DFT results

double antiperovskite Na6OSI2
functional: DFT (r2SCAN)
field gradient Vzz (Na): -3.67 ×10²¹ V/m²
field gradient's asymmetry (Na): 0.00
quadrupole coupling size (Na): 9.23 MHz
highest NQR line (Na): 4.61 MHz
field gradient Vzz (O): 0.00 ×10²¹ V/m²
field gradient Vzz (S): 0.00 ×10²¹ V/m²

NiFe3N (Pm-3m)
functional: DFT (r2SCAN)
field gradient Vzz (Fe): -5.76 ×10²¹ V/m²
field gradient's asymmetry (Fe): 0.00
field gradient Vzz (Ni): 0.00 ×10²¹ V/m²
field gradient Vzz (N): 0.00 ×10²¹ V/m²